Calculated properties

AgIn3Sn2S8 in R3m, No. 160, Te_{S} (next to 1 Ag, 2 In and 1 Sn), 1 in every 16 substituted
functional: r2SCAN meta-GGA
lattice constant a: 8.006 Å
lattice parameter c: 18.58 Å
average distance from the dopant site to its 4 nearest neighbors: 2.879 Å
change in average atomic volume: 2.520 %